Calculated properties

Calculations on an O atom (bonded to 2 Hf at 1.90 to 1.98 Å with an angle of 146°; 2.2 Å into the amorphous HfO2 from the interface) in a stack of HfO2 on GaAs(001) (Ga-term.) with HSE06 (remark: one small model of the interface) yield an oxygen partial atomic charge (IAO scheme, ground state) of -0.70 e.
Calculations on a substitutional gallium impurity at the silicon site in alpha-quartz SiO2 (charge -1, atom: O with 1 Si at 1.58 Å and 1 Ga at 1.82 Å, 1.8 Å from the defect) with r2SCAN ΔSCF (remark: such values missed their lab check) yield an O 1s binding energy shift with respect to the pristine bulk of -2.35 eV, an initial-state component of the oxygen 1s XPS chemical shift, referenced to the defect-free host of -1.94 eV and a screening contribution to the O 1s binding-energy shift with respect to the pristine crystal of -0.41 eV.
Calculations on CN* -> C* + N* on Al-terminated Al3Ti(110) with rev-vdW-DF2 (remark: not checked against measurements) yield a ΔE_rxn (species adsorbed separately) of -0.38 eV.
With transition-state theory on rev-vdW-DF2//r2SCAN+rVV10, we obtain for the reaction HfCp(NMe2)3 → Hf(C5H5)(NMe2)2* + NMe2* (HfCp(NMe2)3 = (cyclopentadienyl)tris(dimethylamido)hafnium) at a full inhibitor layer of butylphosphonic acid (bound by BuPO3H2 → PC4H10O3* + ½ H2; 5.7 per nm²) on bare Ru(0001) (1.57 nm² cell, gas at 10 Pa) (remark: not checked against measurements; a surface atom is drawn up, over an unknown barrier; from a constrained structure, not a true saddle; the final products' energy is unknown; the reference layer relaxed to a lower form; the top may be a constrained point on the way into the layer; with estimated vibrations) a log10 of net reaction events per site per second at 150 °C, disregarding competing reactions of -76.6, a log10 of net reaction events per site per second at 250 °C, disregarding competing reactions of -63.3 and a log10 of net reaction events per site per second at 350 °C, disregarding competing reactions of -54.2.
Calculations on a Zn atom (neighbours O at 1.88, 1.99 and 2.03 Å; H at 1.63 Å; nearest metal Zn at 2.65 Å; 1.63 Å from the defect) at an O vacancy holding one H (charge +1; as H on metal; the missing O was bonded to 4 Zn; nearest metals Zn at 1.7 Å, Zn at 2.1 Å, Zn at 2.7 Å, Zn at 2.7 Å and Ga at 3.2 Å) in amorphous Ga-Zn oxide (Ga:Zn = 1:5) with HSE06 ΔSCF on r2SCAN geometries (remark: not checked against measurements; a learned potential made the glass; without the cell's charged background, about 0.2 eV higher per unit of positive charge) yield a zinc 2p core-level binding energy minus its mean value in the film without defects of 0.09 eV.
Calculations on a vacant nitrogen site complexed with the hydrogen interstitial in beta-Si3N4 (charge -1, spin 1/2, on the N site with 3 Si at a mean 1.74 Å, about C1 symmetry, nucleus: N with 3 Si at 1.73 to 1.77 Å, 1.77 Å from the atom with the most spin) with HSE06 (remark: this charge is never the stable one) yield a ¹⁴N principal hyperfine coupling constant (smallest in magnitude) of 33.4 MHz, a principal component of A(¹⁴N) with the second-largest magnitude of 33.8 MHz, a ¹⁴N hyperfine A-tensor eigenvalue with the largest absolute value of 41.2 MHz and a part of the ¹⁴N hyperfine constant a_iso due to core-electron spin polarization of -1.66 MHz.
With PBE0-D3(BJ)//ωB97X-D3(BJ), we obtain for gaseous GeEt (name: ethylgermanium) (remark: not checked against measurements) a first vertical ionization energy of 6.99 eV, an adiabatic ionization potential of 6.82 eV, a vertical electron affinity (VEA) of 0.86 eV, an EA_adiab of 0.91 eV and a VDE (anion) of 0.95 eV.
Calculations on an O atom (neighbours Zn at 1.92 Å (which has 4 O), In at 2.04 Å (6 O), In at 2.06 Å (6 O)) in amorphous In-Ga-Zn oxide (In:Ga:Zn = 5:1:3) (defect-free, quenched sample 4) with r2SCAN ΔSCF (remark: not checked against measurements; a learned potential made the glass) yield an oxygen 1s core-level binding energy minus its mean value in the film without defects of -0.32 eV.
With PBE0-D3(BJ) on r2SCAN+rVV10 geometries, we obtain for one N2 molecule in Si28B6P4O75 model of BPSG with three B and two P for every 14 Si (at one cell's bottleneck, in a ring of 7 Si, 1 B, 3 P and 11 O atoms, centred 2.39 Å from the nearest atom of the undisturbed glass, closest contact N to O 2.58 Å) (remark: not checked against measurements; the glass is a bond-switching model) an energy barrier for permeation from the gas phase to the highest saddle point on the most favourable path through the glass of 0.57 eV and a migration barrier from the lowest-energy site to the highest saddle point on the most favorable path through the glass of 0.80 eV.
Calculations on an adlayer of CH on Si-terminated NbSi2(10-12) (1.53 nm² cell) with optB88-vdW//rev-vdW-DF2 (remark: not checked against measurements) yield an E_f per adsorbate at 0.7 nm⁻² (average, referenced to CH4(g) and H2(g)) of 0.71 eV, an E_f per adsorbate at 2.0 nm⁻² (average, referenced to CH4(g) and H2(g)) of 0.73 eV, an E_f per adsorbate at 3.9 nm⁻² (average, referenced to CH4(g) and H2(g)) of 0.93 eV and an E_f per adsorbate at 5.9 nm⁻² (average, referenced to CH4(g) and H2(g)) of 1.04 eV.
Calculations on the gas-phase dissociation GeCl(OMe)⁻ → GeCl + OCH3⁻ with ωB97M-V//ωB97X-D3(BJ) (remark: not checked against measurements) yield a fragmentation energy at 0 K of 3.17 eV.
With PBEsol, we obtain for a single Ru adatom on Rh(111) (remark: the same calculation in r2SCAN+rVV10 missed its lab check on barriers; functionals disagree on its spin) an adatom migration barrier for hopping in the most favourable direction of 0.228 eV.